Simulation summary

## SnGa2Te (I-42d)
r²SCAN+rVV10 results
shear modulus: 27 GPa
Young's modulus (Y): 67 GPa

## WReC2 (Imm2)
DFT (r2SCAN) results
shear modulus: 298 GPa
Young's modulus (Y): 723 GPa

## NiK2P (P-6m2)
DFT (r2SCAN) results
theoretical density: 2.47 g cm⁻³
decomposition energy (negative if stable): 28 meV per atom
total density of states (TDOS) at EF: 0.32 per eV per atom

## VMg3O4 (I4_132)
r²SCAN+U results
formation energy from the elements: -2.8 eV atom⁻¹